First-principles data

HfRuTi2O8 in C2/m | PBEsol | density of states within about 0.4 eV of the Fermi level 0.299 states/eV per atom | spin polarisation near the Fermi level -60.20 % | largest spin moment on one atom 1.340 μB
Cu2ZnSnO4 in P-3m1, -2.4% biaxial strain in the (0001) plane, other dimensions held | PBE (remark: doubtful: the smearing may have much effect on the result) | magnetic moment 0.00 μB per atom
In2SbAl2As5 in R3m | r2SCAN | formation energy -0.27 eV per atom
PbSnCl4, sheet, +2% uniaxial strain along a shortest lattice vector | PBE | energy relative to the unstrained cell 0.950 meV/atom | uniaxial stress, positive in tension 0.316 N/m
In2PbHfO4 in P-3m1 | PBEsol | formation energy -1.60 eV per atom
MgCdCu2O4 in P4mm | r2SCAN | volume 13.3 Å³ per atom
α-tin monoxide in P4/nmm, +2% biaxial strain in the (001) plane, other dimensions held | PBE+D3(BJ) | energy relative to the unstrained cell 6.667 meV/atom | mean in-plane stress, positive in tension 3.253 GPa
AuTlTe2 in I-4m2 | r2SCAN (remark: without LO-TO splitting) | highest zone-center phonon 129 cm⁻¹